| compound | space group | method | 4d-projected local density of states at the Fermi level per eV per ruthenium atom | 4s-projected local density of states at the Fermi level per eV per gallium atom | 4p-projected local density of states at the Fermi level per eV per gallium atom | 3p-projected local density of states at the Fermi level per eV per aluminum atom |
|---|---|---|---|---|---|---|
| Ru<sub>3</sub>GaAl<sub>2</sub> | No. 65 | DFT-r2SCAN | 1.41 | 0.008 | 0.14 | 0.15 |